| formula | system | functional | remark | ground-state Bader charge of Ir [e] | QTAIM charge of Ir in the presence of the core hole, including the hole's charge [e] |
|---|---|---|---|---|---|
| bare (111)-oriented iridium surface | surface Ir atom (bonded to 9 Ir, and to Hf of the adsorbate; level with the adsorbate-free surface's top heavy atom) beside intact adsorbed HfI4, coverage 0.98 per nm² | r2SCAN on r2SCAN+rVV10 geometries | partly dissociated, with a bond stretched by over 18%; at best metastable, as a reacted form is lower | -0.35 | -0.47 |